First-principles data

* C4H10N4S2 in P-1, under 4 GPa: RS-DDH calculated band-gap energy 5.5 eV
* In2CrO6 in I-42m, fixed In2MoO6 cell: r²SCAN modulus of rigidity (Hill average) 40.42 GPa, modulus of elasticity (Hill average) 109.0 GPa, c11 170.0 GPa, c12 110.9 GPa, c13 77.01 GPa
* Cd4ZnS5 in I-4m2, -0.8% biaxial strain in the (001) plane: Stillinger-Weber (force field) cell volume per atom 23 Å³/atom
* Cd3Mg3SSe5 in Cm: HSE06 cell volume per atom 27 Å³/atom